orthorhombic CaIrIn4 in Pmma, r2SCAN-relaxed structure, b < c < a
functional: HSE06 + Boltzmann transport with a constant mean free path
remark: the same calculation in r2SCAN missed its lab check
effective carrier density derived from the magnitude of the averaged Hall coefficient at 295 K: 0.936 ×10²² cm⁻³
Hall mobility at 295 K divided by the mean free path in nm: 2.23 cm²/Vs

orthorhombic Mo3NiB3 in Cmcm, r2SCAN-relaxed structure, a < b < c
functional: LAK + Boltzmann transport with a constant mean free path
remark: the same calculation in r2SCAN missed its lab check
effective carrier density derived from the magnitude of the averaged Hall coefficient at 295 K: 2.39 ×10²² cm⁻³
Hall mobility at 295 K divided by the mean free path in nm: 1.81 cm²/Vs

InMo6S8 in R-3, r2SCAN structure
functional: HSE06 + Boltzmann transport with a constant mean free path
remark: the same calculation in r2SCAN missed its lab check; the mean Hall coefficient's sign depends on the scattering that is assumed
effective carrier density derived from the magnitude of the averaged Hall coefficient at 295 K: 0.867 ×10²² cm⁻³
Hall mobility at 295 K divided by the mean free path in nm: 1.62 cm²/Vs

orthorhombic TaPt2 in Cmcm, structure relaxed with r2SCAN, axes chosen so that a > b > c
functional: PBEsol + Boltzmann transport with a constant mean free path
remark: the same calculation in r2SCAN missed its lab check
effective carrier density derived from the magnitude of the averaged Hall coefficient at 295 K: 5.08 ×10²² cm⁻³
Hall mobility at 295 K divided by the mean free path in nm: 0.784 cm²/Vs

tetragonal Hf3Ge2 in P4/mbm, r2SCAN lattice parameters and atomic positions
functional: HSE06 + Boltzmann transport with a constant mean free path
remark: the same calculation in r2SCAN missed its lab check
effective carrier density derived from the magnitude of the averaged Hall coefficient at 295 K: 3.75 ×10²² cm⁻³
Hall mobility at 295 K divided by the mean free path in nm: 1.01 cm²/Vs

B2 YAl, r2SCAN lattice parameters and atomic positions
functional: PBEsol + Boltzmann transport with a constant mean free path
remark: the same calculation in r2SCAN missed its lab check
effective carrier density derived from the magnitude of the averaged Hall coefficient at 295 K: 1.34 ×10²² cm⁻³
Hall mobility at 295 K divided by the mean free path in nm: 2.12 cm²/Vs

rhombohedral ZrCo3B2 in R-3m, r2SCAN lattice parameters and atomic positions
functional: LAK + Boltzmann transport with a constant mean free path
remark: the same calculation in r2SCAN missed its lab check; so anisotropic that a polycrystal's value can lie far from the mean
effective carrier density derived from the magnitude of the averaged Hall coefficient at 295 K: 4.41 ×10²² cm⁻³
Hall mobility at 295 K divided by the mean free path in nm: 0.815 cm²/Vs

delta′-NbN, r2SCAN lattice parameters and atomic positions
functional: r²SCAN + Boltzmann transport with a constant mean free path
remark: this method missed its lab check
effective carrier density derived from the magnitude of the averaged Hall coefficient at 295 K: 1.29 ×10²² cm⁻³
Hall mobility at 295 K divided by the mean free path in nm: 1.94 cm²/Vs

hexagonal HfCo3B2 in P6/mmm, r2SCAN lattice parameters and atomic positions
functional: PBEsol + Boltzmann transport with a constant mean free path
remark: the same calculation in r2SCAN missed its lab check; the lattice has imaginary phonons at 295 K in one or more functionals; so anisotropic that a polycrystal's value can lie far from the mean
effective carrier density derived from the magnitude of the averaged Hall coefficient at 295 K: 11.6 ×10²² cm⁻³
Hall mobility at 295 K divided by the mean free path in nm: 0.463 cm²/Vs

tetragonal V3B2 in P4/mbm, r2SCAN lattice parameters and atomic positions
functional: r²SCAN + Boltzmann transport with a constant mean free path
remark: this method missed its lab check
effective carrier density derived from the magnitude of the averaged Hall coefficient at 295 K: 2.31 ×10²² cm⁻³
Hall mobility at 295 K divided by the mean free path in nm: 1.96 cm²/Vs

pararammelsbergite (NiAs2), r2SCAN-relaxed structure, a < b < c
functional: LAK + Boltzmann transport with a constant mean free path
remark: the same calculation in r2SCAN missed its lab check
effective carrier density derived from the magnitude of the averaged Hall coefficient at 295 K: 4.05 ×10²² cm⁻³
Hall mobility at 295 K divided by the mean free path in nm: 0.220 cm²/Vs

tetragonal LuZnSn2 in P4/nmm, r2SCAN lattice parameters and atomic positions
functional: r²SCAN + Boltzmann transport with a constant mean free path
remark: this method missed its lab check
effective carrier density derived from the magnitude of the averaged Hall coefficient at 295 K: 2.29 ×10²² cm⁻³
Hall mobility at 295 K divided by the mean free path in nm: 1.92 cm²/Vs

orthorhombic CaPtCd in Pnma, r²SCAN meta-GGA geometry, axes labelled c, a, b from longest to shortest
functional: HSE06 + Boltzmann transport with a constant mean free path
remark: the same calculation in r2SCAN missed its lab check
effective carrier density derived from the magnitude of the averaged Hall coefficient at 295 K: 4.08 ×10²² cm⁻³
Hall mobility at 295 K divided by the mean free path in nm: 0.911 cm²/Vs

LaAuSn in P63mc, r2SCAN structure
functional: HSE06 + Boltzmann transport with a constant mean free path
remark: the same calculation in r2SCAN missed its lab check; its Fermi surface is small, so slight doping could change this greatly
effective carrier density derived from the magnitude of the averaged Hall coefficient at 295 K: 0.290 ×10²² cm⁻³
Hall mobility at 295 K divided by the mean free path in nm: 0.936 cm²/Vs

hexagonal YMgPd in P-62m, r2SCAN lattice parameters and atomic positions
functional: LAK + Boltzmann transport with a constant mean free path
remark: the same calculation in r2SCAN missed its lab check; the mean Hall coefficient's sign depends on the scattering that is assumed; so anisotropic that a polycrystal's value can lie far from the mean
effective carrier density derived from the magnitude of the averaged Hall coefficient at 295 K: 6.27 ×10²² cm⁻³
Hall mobility at 295 K divided by the mean free path in nm: 0.587 cm²/Vs

HfOs in Pm-3m, r2SCAN structure
functional: HSE06 + Boltzmann transport with a constant mean free path
remark: the same calculation in r2SCAN missed its lab check
effective carrier density derived from the magnitude of the averaged Hall coefficient at 295 K: 0.779 ×10²² cm⁻³
Hall mobility at 295 K divided by the mean free path in nm: 2.21 cm²/Vs

hexagonal WNiP2 in P6_3/mmc, r2SCAN lattice parameters and atomic positions
functional: LAK + Boltzmann transport with a constant mean free path
remark: the same calculation in r2SCAN missed its lab check
effective carrier density derived from the magnitude of the averaged Hall coefficient at 295 K: 1.79 ×10²² cm⁻³
Hall mobility at 295 K divided by the mean free path in nm: 1.51 cm²/Vs

orthorhombic LiLaSn2 in Cmcm, r2SCAN cell and atomic positions, with b > a > c
functional: r²SCAN with spin–orbit coupling + Boltzmann transport with a constant mean free path
remark: the same calculation in r2SCAN missed its lab check; so anisotropic that a polycrystal's value can lie far from the mean
effective carrier density derived from the magnitude of the averaged Hall coefficient at 295 K: 0.380 ×10²² cm⁻³
Hall mobility at 295 K divided by the mean free path in nm: 4.96 cm²/Vs

CeCo4B4-type YRh4B4, r2SCAN lattice parameters and atomic positions
functional: r²SCAN + Boltzmann transport with a constant mean free path
remark: this method missed its lab check
effective carrier density derived from the magnitude of the averaged Hall coefficient at 295 K: 4.93 ×10²² cm⁻³
Hall mobility at 295 K divided by the mean free path in nm: 0.933 cm²/Vs

tetragonal Ta5Ge3 in I4/mcm, r2SCAN lattice parameters and atomic positions
functional: r²SCAN with spin–orbit coupling + Boltzmann transport with a constant mean free path
remark: the same calculation in r2SCAN missed its lab check; the mean Hall coefficient's sign depends on the scattering that is assumed
effective carrier density derived from the magnitude of the averaged Hall coefficient at 295 K: 1.38 ×10²² cm⁻³
Hall mobility at 295 K divided by the mean free path in nm: 1.11 cm²/Vs

orthorhombic HfRuSi in Ima2, r2SCAN cell and atomic positions, with b > a > c
functional: r²SCAN with spin–orbit coupling + Boltzmann transport with a constant mean free path
remark: the same calculation in r2SCAN missed its lab check; so anisotropic that a polycrystal's value can lie far from the mean
effective carrier density derived from the magnitude of the averaged Hall coefficient at 295 K: 1.09 ×10²² cm⁻³
Hall mobility at 295 K divided by the mean free path in nm: 1.88 cm²/Vs

orthorhombic NbPSe in Immm, r2SCAN-relaxed structure, a < b < c
functional: LAK + Boltzmann transport with a constant mean free path
remark: the same calculation in r2SCAN missed its lab check; so anisotropic that a polycrystal's value can lie far from the mean
effective carrier density derived from the magnitude of the averaged Hall coefficient at 295 K: 1.01 ×10²² cm⁻³
Hall mobility at 295 K divided by the mean free path in nm: 2.34 cm²/Vs

eta-MgZn2 in P63/mmc, r2SCAN structure
functional: LAK + Boltzmann transport with a constant mean free path
remark: the same calculation in r2SCAN missed its lab check
effective carrier density derived from the magnitude of the averaged Hall coefficient at 295 K: 1.46 ×10²² cm⁻³
Hall mobility at 295 K divided by the mean free path in nm: 2.45 cm²/Vs

MoAl12 in Im-3, r2SCAN structure
functional: PBEsol + Boltzmann transport with a constant mean free path
remark: the same calculation in r2SCAN missed its lab check
effective carrier density derived from the magnitude of the averaged Hall coefficient at 295 K: 1.28 ×10²² cm⁻³
Hall mobility at 295 K divided by the mean free path in nm: 2.26 cm²/Vs

La4MgIr in F-43m, r2SCAN structure
functional: LAK + Boltzmann transport with a constant mean free path
remark: the same calculation in r2SCAN missed its lab check
effective carrier density derived from the magnitude of the averaged Hall coefficient at 295 K: 3.73 ×10²² cm⁻³
Hall mobility at 295 K divided by the mean free path in nm: 0.379 cm²/Vs

tetragonal TiCu2P in I4_1/amd, r2SCAN lattice parameters and atomic positions
functional: HSE06 + Boltzmann transport with a constant mean free path
remark: the same calculation in r2SCAN missed its lab check; the mean Hall coefficient's sign depends on the scattering that is assumed
effective carrier density derived from the magnitude of the averaged Hall coefficient at 295 K: 5.01 ×10²² cm⁻³
Hall mobility at 295 K divided by the mean free path in nm: 0.705 cm²/Vs

tetragonal LaRh2P2 in P4/nmm, r2SCAN lattice parameters and atomic positions
functional: r²SCAN with spin–orbit coupling + Boltzmann transport with a constant mean free path
remark: the same calculation in r2SCAN missed its lab check; so anisotropic that a polycrystal's value can lie far from the mean
effective carrier density derived from the magnitude of the averaged Hall coefficient at 295 K: 1.21 ×10²² cm⁻³
Hall mobility at 295 K divided by the mean free path in nm: 2.65 cm²/Vs

Lu5Ni2In4 in Pbam, r2SCAN structure, axes c < a < b
functional: r²SCAN + Boltzmann transport with a constant mean free path
remark: this method missed its lab check; so anisotropic that a polycrystal's value can lie far from the mean
effective carrier density derived from the magnitude of the averaged Hall coefficient at 295 K: 1.84 ×10²² cm⁻³
Hall mobility at 295 K divided by the mean free path in nm: 1.63 cm²/Vs

LaIr2 in Fd-3m, r2SCAN structure
functional: HSE06 + Boltzmann transport with a constant mean free path
remark: the same calculation in r2SCAN missed its lab check
effective carrier density derived from the magnitude of the averaged Hall coefficient at 295 K: 1.65 ×10²² cm⁻³
Hall mobility at 295 K divided by the mean free path in nm: 1.23 cm²/Vs

LaRhAs in I41md, r2SCAN structure
functional: PBEsol + Boltzmann transport with a constant mean free path
remark: the same calculation in r2SCAN missed its lab check
effective carrier density derived from the magnitude of the averaged Hall coefficient at 295 K: 2.23 ×10²² cm⁻³
Hall mobility at 295 K divided by the mean free path in nm: 1.28 cm²/Vs

B2 HfRh, r2SCAN lattice parameters and atomic positions
functional: PBEsol + Boltzmann transport with a constant mean free path
remark: the same calculation in r2SCAN missed its lab check; the lattice has imaginary phonons at 295 K in one or more functionals
effective carrier density derived from the magnitude of the averaged Hall coefficient at 295 K: 6.91 ×10²² cm⁻³
Hall mobility at 295 K divided by the mean free path in nm: 1.46 cm²/Vs

B19 MoRh in Pmma, r²SCAN meta-GGA geometry, axes labelled c, a, b from longest to shortest
functional: r²SCAN with spin–orbit coupling + Boltzmann transport with a constant mean free path
remark: the same calculation in r2SCAN missed its lab check; the lattice has imaginary phonons at 295 K in one or more functionals
effective carrier density derived from the magnitude of the averaged Hall coefficient at 295 K: 4.28 ×10²² cm⁻³
Hall mobility at 295 K divided by the mean free path in nm: 2.25 cm²/Vs